SnGe₅Si₂ (space group R3m), neutral v_Ge defect (site 2 of 5), 32-atom simulation cell, with respect to the elemental phases / PBE / defect formation enthalpy ΔH_f 2.23 eV
CdI2-type NiO₂, neutral v_Ni defect, 27-site supercell, μ_Ni at the Ni-rich limit / r²SCAN+rVV10 / defect formation enthalpy ΔH_f 7.54 eV
Hf₄SeS₃Te₄, neutral v_Te defect (site 2 of 2) in a sheet, 36-atom simulation cell, with respect to the elemental phases / PBE (remark: doubtful: it includes the strain energy of another functional's geometry) / defect formation enthalpy ΔH_f 2.11 eV
AgInTe2 (space group R-3m), neutral Te-on-In antisite, 28-atom cell, from the pure elements / PET-OMat-S (machine-learned potential) / defect formation enthalpy ΔH_f 0.66 eV
WNb₂ (space group P3̄m1), neutral v_W defect, +1% biaxial strain in the (0001) plane (cubic {111}), 27-atom supercell, W-rich conditions / PET-MAD-S 1.6 (machine-learned potential) / defect formation enthalpy ΔH_f 3.24 eV
Ta₂VN₃ (space group P3), neutral Va_V defect (3-fold site), 36-atom simulation cell, with respect to the elemental phases / PET-OMAD-S (machine-learned potential) / defect formation enthalpy ΔH_f 3.97 eV
WMoGe₂Si₂ (space group Amm2), neutral W_Mo defect, 36-atom simulation cell, with respect to the elemental phases / MACE-MPA-0 (machine-learned potential) / defect formation enthalpy ΔH_f 0.52 eV
InAl₃O₆ (space group R3), neutral v_O defect (3-fold site), 40-atom simulation cell, with respect to the elemental phases / PBE / defect formation enthalpy ΔH_f 6.06 eV
lonsdaleite (C) (space group P6₃/mmc), neutral Fᵢ defect, 72-atom simulation cell, with respect to the elemental phases / AM05 (remark: doubtful: it includes the strain energy of another functional's geometry) / defect formation enthalpy ΔH_f 11.61 eV
Si₅C (space group P6̄m2), neutral v_Si defect (site 1 of 5), 36-site supercell, μ_Si at the Si-rich limit / LAK (remark: doubtful: it includes the strain energy of another functional's geometry) / defect formation enthalpy ΔH_f 1.95 eV
La₃Al₁₁ (space group C2/m), neutral v_Al defect (10-fold site), 28-site supercell, μ_Al at the Al-rich limit / PBEsol / defect formation enthalpy ΔH_f 1.13 eV
CaFeP₂O₇ (space group P1̄), neutral v_O defect (site 7 of 7), 44-atom simulation cell, with respect to the elemental phases / PBEsol / defect formation enthalpy ΔH_f 4.54 eV
SrCd₂PSb (space group P3m1), neutral Sb_Cd defect (4-fold site), 30-atom simulation cell, with respect to the elemental phases / BLYP (remark: doubtful: it includes the strain energy of another functional's geometry) / defect formation enthalpy ΔH_f 2.25 eV
antifluorite Li2S (space group Fm-3m), neutral Li vacancy, 48-atom cell, S-rich / LDA / defect formation enthalpy ΔH_f 1.31 eV
SnSi₃C₄ (space group P3m1), neutral Si_C defect (site 3 of 4), (0001) biaxial strain ε = -1.5% (indexed on the ordered crystal's axes), 32 atoms per cell, elemental reference states / r2SCAN / defect formation enthalpy ΔH_f 4.39 eV
As₂Te₃ (space group C2/m), neutral v_Te defect (site 1 of 3), 30-site supercell, μ_Te at the Te-rich limit / r²SCAN+D3(BJ)-ATM (remark: doubtful) / defect formation enthalpy ΔH_f 1.62 eV